Calculated properties

At the HSE06 (relaxed in HSE06) level, chlorine substituting for oxygen in amorphous indium gallium zinc oxide (In:Ga:Zn = 1:4:1) (remark: a learned potential made the glass; not checked against measurements; the sites that gave a value needn't be typical) shows a standard deviation over sites of the reaction energy of filling the O vacancy (from ½Cl2, charge 0 when empty and +1 when filled, Fermi level at the conduction band minimum) of 0.55 eV and a standard deviation over sites of the reaction energy of filling the O vacancy (from ½Cl2, charge +2 when empty and +1 when filled, Fermi level at the conduction band minimum) of 0.70 eV. According to DD-PBE0, N on O's site in amorphous In-Zn oxide (In:Zn = 1:1) (remark: a learned potential made the glass; not checked against measurements, and a related check on crystals missed; the sites that gave a value needn't be typical) has a standard deviation over sites of the reaction energy of filling the O vacancy (from ½N2, charge 0 when empty and -1 when filled, Fermi level at the conduction band minimum) of 0.36 eV. According to r2SCAN meta-GGA, F on O's site in amorphous InGaZnO4 (remark: a learned potential made the glass; not checked against measurements) has a standard deviation over sites of the reaction energy of filling the O vacancy (from ½F2, charge +2 when empty and +1 when filled, Fermi level at the conduction band minimum) of 0.40 eV.